1. Ru3Ni2Cu (P4mm), -2.25% biaxial strain in the (001) plane: WC calculated energy band gap 0.0 eV
2. Cr$_{3}$FeS$_{4}$ (I$\bar{4}$2m): DFT-PBEsol (remark: doubtful) calculated energy band gap 0.0 eV